Task: estimate the DD-PBE0 on HSE06 geometries result for Sc on Hf's site next to interstitial Cu in monoclinic HfO2 [P21/c] (charge +1, spin 1/2, about C1 symmetry, nucleus: Sc with 7 O at 2.05 to 2.33 Å and 1 Cu at 2.51 Å, part of the defect, 2.51 Å from the atom with the most spin) (remark: not checked against measurements).
Answer: scandium-45 quadrupole coupling constant (QCC) 11.5 MHz